DFT results

r2SCAN+D3(BJ) gives the (010) surface of KNa2P (Pmmn) (12.8 Å film) a VBM depth below vacuum of 2.65 eV.
r2SCAN+D3(BJ) gives the point defect v_Se[0] (site 1 of 8) in Hf2ZrTiSe8 (P3m1, No. 156) (36-atom host supercell) an average outward breathing displacement of the defect's nearest neighbours of 0.302 Å and a greatest distance moved by any host atom of 0.329 Å.
r2SCAN+SOC predicts that Sr3PdSn3Bi2 (P-62m, No. 189) (remark: doubtful: it includes the strain energy of another functional's geometry) has an enthalpy of formation of -0.71 eV per atom.
DFT (LDA) predicts that monoclinic vanadium(IV) telluride (remark: doubtful: it includes the strain energy of another functional's geometry) has an enthalpy of formation of -0.31 eV per atom.
DFT-HSE06 predicts that a (11-20)-oriented surface of RbAuTe (P63/mmc, No. 194) (4.7 Å thick layer) has a computed minimum direct energy gap of 2.114 eV.
DFT-HSE06 predicts that a neutral Ag interstitial in Au4Ag7Sb (C2/m) (36-atom cell, from the pure elements) (remark: doubtful: it includes the strain energy of another functional's geometry) has a formation enthalpy of 2.44 eV.
DFT-PBEsol predicts that Sc4Ni6Sn3Ge (Pm, No. 6) has a mean atomic volume of 15.9 Å³ per atom.
r2SCAN+rVV10 gives CoNiAs (F-43m) a computed bandgap energy of 0.00 eV.
DFT-r2SCAN gives the (100) surface of Ti5Ge (Cmmm) (3.9 Å film) a surface energy of 1.76 J m-2.
optB88-vdW predicts that a (10-11)-oriented surface of SrMn2F6 (P-31m, No. 162) (10.5 Å thick layer) has a largest on-site spin moment of 4.614 μB.
DFT-r2SCAN predicts that the (10-10) surface of CoPdSn2 (P-3m1) (3.4 Å film) has an electronic DOS in a window of about ±0.2 eV centered on the Fermi energy of 0.622 states/eV per atom, a spin polarisation near the Fermi level of -21.95 % and a largest on-site spin moment of 1.552 μB.
DFT-r2SCAN predicts that a (110)-oriented surface of TaOsSb (F-43m, No. 216) (8.7 Å thick layer) has a surface energy of 2.12 J m-2.
DFT-HSE06 predicts that the point defect v_Cu[0] (site 2 of 2) in RhCu2In (I-4m2, No. 119) (32-atom host supercell) has an electronic DOS in a window of about ±0.4 eV centered on the Fermi energy of 0.268 states/eV per atom.
DFT-HSE06 predicts that a (100)-oriented surface of BaPt2GeBi (P21/m, No. 11) (9.5 Å thick layer) has an electron work function of 3.46 eV.
DFT-HSE06 predicts that an ultrathin sheet of Sn2PtSe6 (P-31m, No. 162) (number of layers: 4) has a computed bandgap energy of 1.75 eV.
DFT-r2SCAN predicts that the point defect Cl_O (4-fold site) in CaCu2O3 (Pmmn, No. 59) (1 in every 24 substituted) has a c-axis length of 3.546 Å, an average distance from the dopant site to its 2 nearest neighbors of 2.125 Å and an atomic volume change ΔΩ/Ω0 of 2.590 %.